Calculated properties

| Crystal | Space group | System | Theory | Remark | Result |
|---|---|---|---|---|---|
| Sr3Ag2Zn2P4 | P-3m1, trigonal | - | DFT (PBEsol) | - | cell volume per atom 21.5 A^3/atom |
| Hg2Tl4ClF3 | C222 | - | PBE0-1/3 | - | calculated energy band gap 3.15 eV |
| MgSrCu2 | P63/mmc | - | HSE06 hybrid DFT | - | calculated energy band gap 0.00 eV |
| La4Lu3ScO12 | P-1 | - | DFT-LDA | doubtful: it includes the strain energy of another functional's geometry | ΔE_mix vs. Pnma LaLuO3 and Pnma LaScO3 5.929 meV atom⁻¹ |
| AlBNP | P3m1 | - | HSE06 hybrid DFT | - | calculated smallest direct gap 2.267 eV |
| TiZrNi | I4mm, tetragonal | - | DFT (PBEsol) | - | cell volume per atom 16.0 A^3/atom |
| Ti4GaC2Se | P-6m2, hexagonal | - | r2SCAN meta-GGA | - | electron-phonon resistivity at 300 K 20.4 uOhm cm |
| YFI2 | P63/mmc | - | DFT-LDA | - | electron effective mass 0.71 m₀ |
| ordered Hf5Zn0.5Cd0.5 | I4/mmm, tetragonal | - | vdW-DF3-opt1 | - | cell volume per atom 20.7 A^3/atom |
| Ta3Pd2 | I4/mmm, tetragonal | (001) biaxial strain, ε = -1% | r²SCAN+SOC | - | density of states within about 0.2 eV of the Fermi energy 0.643 states/eV per atom; mean in-plane stress σ_∥ (positive = tensile) -2.596 GPa |
| RuAl2 | I4/mmm, tetragonal | under uniaxial strain of +2.25% in the [001] direction | N12 | without LO-TO splitting | top zone-centre optical mode 434 1/cm |
| ordered Sn0.25Ge0.75Te | Pm-3m, cubic | - | SCAN+rVV10 | doubtful: the cell and its end members may not have kept one structure | ΔE_mix vs. Fm-3m SnTe and Fm-3m GeTe 23.33 meV atom⁻¹ |
| HfTiSi | I4/mmm, tetragonal | - | MS0 | - | ΔE_f -0.62 eV/atom |
| CGe2Si2 | R3m | - | PET-OMAD-S (machine-learned potential) | - | ΔE_f 0.35 eV/atom |
| SnTl2Se2O8 | R-3m | - | r2SCAN meta-GGA | - | ΔE_f -0.91 eV/atom |
| PdCu4 | I4/m, tetragonal | +2.25% [001] uniaxial strain, lateral dimensions fixed | MEAM (force field) | without LO-TO splitting | top zone-centre optical mode 198 1/cm |